Simulation summary

According to optB88-vdW, TlHg<sub>2</sub>AgSe<sub>2</sub>S<sub>2</sub> (#8) has an energy of formation of -0.14 eV per atom.

According to LAK, tetragonal NaLi2SeCl (I4mm, #107) has an energy of formation of -1.57 eV per atom.